{"compound": "4H-SiC", "space_group": "P63mc", "system": "P on C's site next to a vacancy of C, 4H polytype, charge +2, spin 1/2, on the quasi-cubic site of C and the quasi-cubic site of C, about C1 symmetry", "method": "DD-PBE0 on HSE06 geometries", "total spin-up minus spin-down population of the C atoms [electrons]": 0.32, "total spin-up minus spin-down population of the P atoms [electrons]": 0.01, "total spin-up minus spin-down population of the Si atoms [electrons]": 0.68}